Computed values

According to r²SCAN, Ca2Ag3In2 (space group C2/m, No. 12) has a rigidity modulus of 13.5 GPa, a tensile modulus of 37.2 GPa, a Poisson's ratio (μ) of 0.38, a mass per unit volume of 6.24 g/cc, a modulus of hydrostatic compression of 50.4 GPa and an elastic anisotropy index Aᵁ of 6.7.
At the r²SCAN level, Y5In3Al (space group P63/mcm) shows a rigidity modulus of 35.2 GPa, a tensile modulus of 88.1 GPa, a Poisson's ratio (μ) of 0.25, a mass per unit volume of 5.54 g/cc, a modulus of hydrostatic compression of 58.2 GPa and an elastic anisotropy index Aᵁ of 0.08.
At the r²SCAN level, Rh2GaB2 (space group I4/mmm) shows a rigidity modulus of 81.8 GPa, a tensile modulus of 219 GPa, a Poisson's ratio (μ) of 0.34, a mass per unit volume of 8.91 g/cc, a modulus of hydrostatic compression of 225 GPa and an elastic anisotropy index Aᵁ of 0.58.
At the r²SCAN level, ordered Hf0.5Ti0.5In (space group P4/mmm, No. 123) shows a rigidity modulus of 58.1 GPa, a tensile modulus of 146 GPa, a Poisson's ratio (μ) of 0.25, a mass per unit volume of 9.30 g/cc, a modulus of hydrostatic compression of 98.7 GPa and an elastic anisotropy index Aᵁ of 0.62.
According to r2SCAN+rVV10, C16H14MnN8 (space group P2_1/c, No. 14) has a rigidity modulus of 3.2 GPa, a tensile modulus of 8.8 GPa, a Poisson's ratio (μ) of 0.36, a mass per unit volume of 1.49 g/cc, a modulus of hydrostatic compression of 9.6 GPa and an elastic anisotropy index Aᵁ of 4.1.
According to r²SCAN, Ti2V4Al3C3 (space group C2/c, No. 15) has a rigidity modulus of 129 GPa, a tensile modulus of 311 GPa, a Poisson's ratio (μ) of 0.20, a mass per unit volume of 4.65 g/cc, a modulus of hydrostatic compression of 175 GPa and an elastic anisotropy index Aᵁ of 0.03.
According to r²SCAN, LaPdSbO6 (space group P312, No. 149) has a rigidity modulus of 54.9 GPa, a tensile modulus of 146 GPa, a Poisson's ratio (μ) of 0.33, a mass per unit volume of 6.19 g/cc, a modulus of hydrostatic compression of 143 GPa and an elastic anisotropy index Aᵁ of 0.59.
According to r²SCAN, Na2BeSe2 (space group Ibam) has a rigidity modulus of 18.2 GPa, a tensile modulus of 46.5 GPa, a Poisson's ratio (μ) of 0.27, a mass per unit volume of 3.36 g/cc, a modulus of hydrostatic compression of 34.3 GPa and an elastic anisotropy index Aᵁ of 0.34.
At the r²SCAN level, DyNiAl2 (space group Cmcm, No. 63) shows a rigidity modulus of 63.4 GPa, a tensile modulus of 157 GPa, a Poisson's ratio (μ) of 0.24, a mass per unit volume of 6.50 g/cc, a modulus of hydrostatic compression of 97.2 GPa and an elastic anisotropy index Aᵁ of 0.48.
At the r²SCAN level, MgCoSi2 (space group Cmcm) shows a rigidity modulus of 72.1 GPa, a tensile modulus of 179 GPa, a Poisson's ratio (μ) of 0.25, a mass per unit volume of 4.26 g/cc, a modulus of hydrostatic compression of 113 GPa and an elastic anisotropy index Aᵁ of 1.9.
According to r2SCAN+rVV10, Sn2AsSe (space group R-3m) has a rigidity modulus of 21.0 GPa, a tensile modulus of 56.8 GPa, a Poisson's ratio (μ) of 0.35, a mass per unit volume of 6.54 g/cc, a modulus of hydrostatic compression of 65.0 GPa and an elastic anisotropy index Aᵁ of 0.35.
According to r²SCAN, ZrVMn (space group Imma, No. 74) has a rigidity modulus of 58.5 GPa, a tensile modulus of 148 GPa, a Poisson's ratio (μ) of 0.26, a mass per unit volume of 6.57 g/cc, a modulus of hydrostatic compression of 104 GPa and an elastic anisotropy index Aᵁ of 0.26.